Crystal	Space group	Theory	Formation energy [eV per atom]
Li₂O₃V	C2/m	r2SCAN	-2.52